MnIn (P4/mmm) by r²SCAN+rVV10 -> density of states within about 0.4 eV of the Fermi level 0.596 states/eV per atom, spin polarisation near the Fermi level -44.06 %, largest spin moment on one atom 3.906 μB
NbNiB4 (Cmmm) by WC -> density of states within about 0.4 eV of the Fermi level 0.386 states/eV per atom